Calculated properties

initially bare AlN(10-10), after adsorbing 6.5 H per nm² (0.93 nm² cell) was studied in r2SCAN+rVV10, where its valence band edge of the top half of the slab, referenced to the vacuum level equals -6.38 eV and its LUMO level of the upper half of the slab relative to vacuum equals -2.62 eV.

a rearranged OH-bearing amorphous SiO$_{2}$ slab with 0.7 Cl atoms per nm² in place of OH (1.45 nm² slab cell) was studied in HSE06//r2SCAN+rVV10 (remark: one patch of a glass that a learned potential made), where its valence band edge of the top half of the slab, referenced to the vacuum level equals -9.01 eV and its LUMO level of the upper half of the slab relative to vacuum equals -1.53 eV.

Within HSE06//r2SCAN+rVV10, initially bare anatase TiO2(101), after replacing 0.9 O per nm² by S (1.16 nm² slab cell) is found to have a valence band edge of the top half of the slab, referenced to the vacuum level of -7.32 eV and a LUMO level of the upper half of the slab relative to vacuum of -4.76 eV.

initially bare InP(110), after adsorbing 5.4 Cl per nm² (1.47 nm² cell) was studied in r2SCAN+rVV10 (remark: a rebuilt layer, which a real surface needn't reach; this method missed its lab check on level shifts), where its valence band edge of the top half of the slab, referenced to the vacuum level equals -6.96 eV and its LUMO level of the upper half of the slab relative to vacuum equals -5.47 eV.

Within HSE06//r2SCAN+rVV10, S-substituted monoclinic HfO$_{2}$($\bar{1}$11) (1.5 O/nm² replaced, initially bare surface) (1.31 nm² slab cell) is found to have a valence band edge of the top half of the slab, referenced to the vacuum level of -7.77 eV and a LUMO level of the upper half of the slab relative to vacuum of -2.48 eV.

Within r2SCAN+rVV10, initially bare rutile SnO2(110), after replacing 1.6 O per nm² by 2 Cl each (1.29 nm² cell) (remark: sensitive to the slab's thickness) is found to have a valence band edge of the top half of the slab, referenced to the vacuum level of -7.92 eV and a LUMO level of the upper half of the slab relative to vacuum of -6.04 eV.

Within HSE06//r2SCAN+rVV10, β-Si3N4(0001) with 6.0 OH and 6.0 NH per nm², after replacing 2.0 OH per nm² by Cl (1.50 nm² cell) (remark: the starting surface has a lower form) is found to have a valence band edge of the top half of the slab, referenced to the vacuum level of -7.24 eV and a LUMO level of the upper half of the slab relative to vacuum of -1.14 eV.

a rearranged form of amorphous Al2O3 with OH, after replacing 0.9 OH per nm² by F (1.11 nm² cell) was studied in r2SCAN+rVV10 (remark: one patch of a glass that a learned potential made), where its valence band edge of the top half of the slab, referenced to the vacuum level equals -6.06 eV and its LUMO level of the upper half of the slab relative to vacuum equals -1.82 eV.

Within HSE06//r2SCAN+rVV10, the originally bare (010) face of alpha-MoO$_{3}$ with 0.8 oxygen atoms removed per square nanometer and 2 F put in place of each (1.29 nm² slab cell) (remark: the slab may be too thin) is found to have a valence band edge of the top half of the slab, referenced to the vacuum level of -9.76 eV and a LUMO level of the upper half of the slab relative to vacuum of -6.26 eV.

Within r2SCAN+rVV10, initially bare bixbyite Y2O3(111), after adsorbing 0.5 HF per nm² (1.94 nm² cell) is found to have a valence band edge of the top half of the slab, referenced to the vacuum level of -5.66 eV and a LUMO level of the upper half of the slab relative to vacuum of -2.03 eV.

a reconstruction of the clean β-phase Ga$_{2}$O$_{3}$ (010) face, after HCl adsorption (15.3 molecules nm⁻²) (1.37 nm² slab cell) was studied in r2SCAN+rVV10 (remark: a rebuilt layer, which a real surface needn't reach), where its valence band edge of the top half of the slab, referenced to the vacuum level equals -7.82 eV and its LUMO level of the upper half of the slab relative to vacuum equals -3.83 eV.

Within HSE06//r2SCAN+rVV10, the (0001) surface of 4H-polytype SiC after F displaces 12.2 OH per nm² from an adlayer of one OH on each top Si (0.98 nm² slab cell) (remark: a rebuilt layer, which a real surface needn't reach; on the hexagonally stacked one of this polytype's two terraces; r2SCAN+rVV10 missed its lab check on level shifts; the starting surface has a lower form) is found to have a valence band edge of the top half of the slab, referenced to the vacuum level of -9.31 eV and a LUMO level of the upper half of the slab relative to vacuum of -5.89 eV.

HF-adsorbed hydroxylated hexagonal La$_{2}$O$_{3}$(0001) (6.7 HF nm⁻², rearranged OH termination) (1.20 nm² slab cell) was studied in r2SCAN+rVV10 (remark: a rebuilt layer, which a real surface needn't reach), where its valence band edge of the top half of the slab, referenced to the vacuum level equals -5.77 eV and its LUMO level of the upper half of the slab relative to vacuum equals -1.41 eV.

Within HSE06//r2SCAN+rVV10, the 2×1 dimer-reconstructed (100) face of Si$_{0.5}$Ge$_{0.5}$, with one H bonded to each dimer atom, once it has adsorbed 13.1 × 10¹⁴ O cm⁻² (1.23 nm² slab cell) (remark: a rebuilt layer, which a real surface needn't reach; one random arrangement of the alloy; r2SCAN+rVV10 missed its lab check on level shifts) is found to have a valence band edge of the top half of the slab, referenced to the vacuum level of -5.44 eV and a LUMO level of the upper half of the slab relative to vacuum of -3.61 eV.

initially clean GaN(10$\bar{1}$0) with 4.1 nm⁻² of N replaced, each by 3 Cl (0.99 nm² slab cell) was studied in HSE06//r2SCAN+rVV10 (remark: a rebuilt layer, which a real surface needn't reach), where its valence band edge of the top half of the slab, referenced to the vacuum level equals -7.74 eV and its LUMO level of the upper half of the slab relative to vacuum equals -4.12 eV.

a fluorine-terminated MgO(111) slab with 13.1 bridging F per nm², modified by substituting 2 F for each of 2.2 O atoms per nm² (0.92 nm² slab cell) was studied in r2SCAN+rVV10 (remark: a rebuilt layer, which a real surface needn't reach), where its valence band edge of the top half of the slab, referenced to the vacuum level equals -6.46 eV and its LUMO level of the upper half of the slab relative to vacuum equals -1.62 eV.

initially bare Ge(100), with buckled dimers (p(2×2)), after adsorbing 1.6 O per nm² (1.28 nm² cell) was studied in r2SCAN+rVV10 (remark: a rebuilt layer, which a real surface needn't reach; this method missed its lab check on level shifts), where its valence band edge of the top half of the slab, referenced to the vacuum level equals -5.22 eV and its LUMO level of the upper half of the slab relative to vacuum equals -4.58 eV.